| compound | system | theory | remark | result |
|---|---|---|---|---|
| Si(100)-2×1 surface with one OH and one H per dimer and all OH groups aligned on one side of the row | reaction O-H* + ZrCl4 → O-ZrCl3* + HCl (first ligand exchange), 1.18 nm² supercell | rev-vdW-DF2//r2SCAN+rVV10 | not checked against measurements | adsorption energy before reaction (negative if bound) -1.13 eV; reaction energy (from the separated reactants to the separated products) -0.48 eV; reaction energy (from the separated reactants to the adsorbed products, before desorption) -0.65 eV; desorption energy of the gaseous product 0.17 eV |
| (101)-oriented α-cristobalite SiO2 with 4.9 single surface silanol groups per square nanometer | etch step (*O)3SiH + HCl(g) → (*O)2SiHCl + *OH (HCl breaking the Si-O back bond), 1.63 nm² surface cell | r2SCAN+rVV10 | not checked against measurements | adsorption energy before reaction (negative if bound) -0.49 eV; reaction energy (from the separated reactants to the product) 0.61 eV; reaction energy (from the separated reactants to the product, at the best site found) 0.02 eV |